{"formula": "triclinic As2Ba3N8O6P4", "sg": "P-1", "case": "ε_[001] = +1.2%, uniaxial", "xc": "DFT (PBEsol)", "static relative permittivity": 13}
{"formula": "tetragonal Ag2MgS4Si", "sg": "I-42m", "case": "P = 1 GPa", "xc": "DFT (r2SCAN)", "static relative permittivity": 8}
{"formula": "rhombohedral BeCd3Se3Te", "sg": "R3m", "xc": "DFT (PBEsol)", "remark": "doubtful", "static relative permittivity": 11}
{"formula": "RbK3Na4S4", "sg": "I4mm", "xc": "DFT (r2SCAN)", "static relative permittivity": 8}
{"formula": "Cs2PtF4Cl2", "sg": "I4/mmm", "case": "-1% uniaxial strain along [001]", "xc": "DFT (r2SCAN)", "static relative permittivity": 6}
{"formula": "LiNbO3-type MgO3Ti", "sg": "R3c", "case": "(10-10)-plane biaxial strain: +2%", "experimental value": "unstrained MgO3Ti (R-3): static permittivity 16.5 (ceramic, microwave frequency, sintered at 1350 C, slow cooled)", "xc": "DFT (PBEsol)", "static relative permittivity": 23}
{"formula": "monoclinic ordered Sr0.5Ca0.5Se2", "sg": "P2/c", "xc": "DFT (PBEsol)", "static relative permittivity": 16}
{"formula": "monoclinic MgSe4TeZn4", "sg": "Cm", "xc": "DFT (r2SCAN)", "static relative permittivity": 9}